{"compound": "Pr3Cu4Ge4 (0 1 1)", "space_group": "Immm", "method": "PET-MAD, on a structure that it relaxed and DFT didn't", "E_ads(H) (MLIP relaxation and energy) [eV]": -0.43}
{"compound": "ZrAsP (2 1 0)", "space_group": "Pnma", "method": "learned potential, on a structure that it relaxed and DFT didn't", "E_ads(H) (MLIP relaxation and energy) [eV]": -0.05, "ΔE_ads of OH (ML potential for both geometry optimisation and energy) [eV]": -1.31, "MLP-predicted Ead of H minus that of OH on the MLP-relaxed structure [eV]": 1.26}
{"compound": "Ni6Ge2Si (11-21)", "space_group": "P-62m", "method": "PET-MAD, on a structure that it relaxed and DFT didn't", "E_ads(H) (MLIP relaxation and energy) [eV]": -0.85, "ΔE_ads of CH3 (ML potential for both geometry optimisation and energy) [eV]": 0.07, "MLP-predicted Ead of H minus that of CH3 on the MLP-relaxed structure [eV]": -0.91}
{"compound": "Ba5Pd4As4", "space_group": "Immm", "system": "(010) surface", "method": "PET-MAD, on a structure that it relaxed and DFT didn't", "E_ads(H) (MLIP relaxation and energy) [eV]": 0.29, "E_ads(N) (MLIP relaxation and energy) [eV]": 0.67, "E_ads(O) (MLIP relaxation and energy) [eV]": -0.28}